Al₄Pt₃ (R-3m); MS2 (remark: doubtful: it includes the strain energy of another functional's geometry); formation energy: -1.0 eV/atom
Ga₃Co₄Cr (P4/mmm); PET-OMat-S (machine-learned potential) (remark: without LO-TO splitting); highest zone-center phonon: 256 cm-1